Calculated properties

r2SCAN predicts that Mg substituting for W at the (211) twin boundary in C11b WSi2 (one solute atom per 0.85 nm²) (remark: not checked against measurements) has a segregation energy at the most stable site, relative to a substitutional site in bulk WSi2 (negative = favorable segregation) of -1.13 eV.